transition-state theory on PBEsol with r2SCAN+rVV10's prefactor run on single O adatom on the bare anatase TiO2(101) surface (remark: the same calculation in r2SCAN+rVV10 missed its lab check on barriers) finished: per-path rate constant for hopping in the direction with the second-lowest barrier at 25 °C = 3e-11 s⁻¹, per-path rate constant for hopping in the direction with the second-lowest barrier at 100 °C = 1.7e-06 s⁻¹, per-path rate constant for hopping in the direction with the second-lowest barrier at 250 °C = 0.45 s⁻¹, per-path rate constant for hopping in the direction with the second-lowest barrier at 400 °C = 460 s⁻¹
transition-state theory on PBEsol with r2SCAN+rVV10's prefactor run on a single Mn adatom on Al(110) (remark: the same calculation in r2SCAN+rVV10 missed its lab check on barriers; the adatom is metastable, as it's lower once it enters or rearranges the surface) finished: per-path rate constant for hopping in the direction with the second-lowest barrier at 25 °C = 1.9e-13 s⁻¹, per-path rate constant for hopping in the direction with the second-lowest barrier at 100 °C = 2.5e-08 s⁻¹, per-path rate constant for hopping in the direction with the second-lowest barrier at 250 °C = 0.016 s⁻¹, per-path rate constant for hopping in the direction with the second-lowest barrier at 400 °C = 28 s⁻¹
transition-state theory on r2SCAN+rVV10 run on lone H adatom on bare wurtzite ZnO(10-10) (remark: this method missed its lab check on barriers; may depend on the cell and k-mesh) finished: per-path rate constant for hopping in the direction with the second-lowest barrier at 25 °C = 7.6e-14 s⁻¹, per-path rate constant for hopping in the direction with the second-lowest barrier at 100 °C = 1.6e-08 s⁻¹, per-path rate constant for hopping in the direction with the second-lowest barrier at 250 °C = 0.020 s⁻¹, per-path rate constant for hopping in the direction with the second-lowest barrier at 400 °C = 52 s⁻¹
transition-state theory on r2SCAN+rVV10 with PBEsol's prefactor run on Au/Rh(110) (single adatom) (remark: this method missed its lab check on barriers; the slab's magnetism may be an artefact) finished: per-path rate constant for hopping in the direction with the second-lowest barrier at 25 °C = 7.2e-07 s⁻¹, per-path rate constant for hopping in the direction with the second-lowest barrier at 100 °C = 0.0038 s⁻¹, per-path rate constant for hopping in the direction with the second-lowest barrier at 250 °C = 66 s⁻¹, per-path rate constant for hopping in the direction with the second-lowest barrier at 400 °C = 15000 s⁻¹
transition-state theory on RPBE with r2SCAN+rVV10's prefactor run on a single Au adatom on W(100) (remark: the same calculation in r2SCAN+rVV10 missed its lab check on barriers) finished: per-path rate constant for hopping in the direction with the second-lowest barrier at 25 °C = 370000 s⁻¹, per-path rate constant for hopping in the direction with the second-lowest barrier at 100 °C = 7.5e+06 s⁻¹, per-path rate constant for hopping in the direction with the second-lowest barrier at 250 °C = 2.3e+08 s⁻¹, per-path rate constant for hopping in the direction with the second-lowest barrier at 400 °C = 1.6e+09 s⁻¹
transition-state theory on HSE06//r2SCAN+rVV10 run on Mg_1 on clean GaN(10-10) (remark: the same calculation in r2SCAN+rVV10 missed its lab check on barriers; the adatom is metastable, as it's lower once it enters or rearranges the surface; the prefactor is assumed, and may be tenfold off) finished: per-path rate constant for hopping in the direction with the second-lowest barrier at 25 °C = 2e-06 s⁻¹, per-path rate constant for hopping in the direction with the second-lowest barrier at 100 °C = 0.013 s⁻¹, per-path rate constant for hopping in the direction with the second-lowest barrier at 250 °C = 320 s⁻¹, per-path rate constant for hopping in the direction with the second-lowest barrier at 400 °C = 90000 s⁻¹
transition-state theory on HSE06//r2SCAN+rVV10 with r2SCAN+rVV10's prefactor run on single In atom adsorbed on the bare (-111) surface of monoclinic ZrO2 (remark: the same calculation in r2SCAN+rVV10 missed its lab check on barriers) finished: per-path rate constant for hopping in the direction with the second-lowest barrier at 25 °C = 1.9e+07 s⁻¹, per-path rate constant for hopping in the direction with the second-lowest barrier at 100 °C = 2.2e+08 s⁻¹, per-path rate constant for hopping in the direction with the second-lowest barrier at 250 °C = 3.6e+09 s⁻¹, per-path rate constant for hopping in the direction with the second-lowest barrier at 400 °C = 1.7e+10 s⁻¹
transition-state theory on RPBE with r2SCAN+rVV10's prefactor run on Fe/Cu(110) (single adatom) (remark: the same calculation in r2SCAN+rVV10 missed its lab check on barriers; the adatom is metastable, as it's lower once it enters or rearranges the surface) finished: per-path rate constant for hopping in the direction with the second-lowest barrier at 25 °C = 2.5e-10 s⁻¹, per-path rate constant for hopping in the direction with the second-lowest barrier at 100 °C = 7.7e-06 s⁻¹, per-path rate constant for hopping in the direction with the second-lowest barrier at 250 °C = 1.0 s⁻¹, per-path rate constant for hopping in the direction with the second-lowest barrier at 400 °C = 690 s⁻¹